At the r2SCAN level, the (210) surface of BaMgH3F [Pnma] shows an E_surf of 0.16 J m-2.
At the r2SCAN level, a (100)-oriented surface of CaNd₂Os₃Si₉ [I4mm, No. 107] shows an E_surf of 1.41 J m-2.